Simulation summary

3C-SiC in #216, Y-on-Si substitution (Y_Si), [defect] = 1×10²⁰ cm⁻³, q = -1, ignoring scattering from mobile carriers by HSE06 (partly with r²SCAN force constants) + T-matrix and Boltzmann transport (remark: the same calculation in r2SCAN missed its lab check on dopants that give free carriers; the defect's scattering is probably a little low; may not be converged in the phonon mesh; from a small supercell, whose images affect the defect strongly) => κL reduction at room temperature 62 %, Δ(1/κ) at room temperature 3.1 m K/kW